Calculated properties

Bi replacing Sn (Bi_Sn) in Mg3RuPd2Sn3 in P-62m, hexagonal (1 in every 9 substituted) was studied in r²SCAN, where its ΔE_sub equals 0.52 eV.
Sn substituting for Al in YPd5Al2 in Fmmm (1 in 8) was studied in r2SCAN+rVV10, where its ΔE_sub equals 1.40 eV.
KCuTe in P63/mmc was studied in DD-RSH-CAM, where its computed largest gap near EF equals 2.155 eV and its computed E_LUMO − E_HOMO equals 2.155 eV.
Li replacing Ag (Li_Ag) in B2 AgCd (dopant: Li, 6.25%) was studied in GGA-PBEsol, where its density of states within about 0.4 eV of the Fermi energy equals 0.255 states/eV per atom.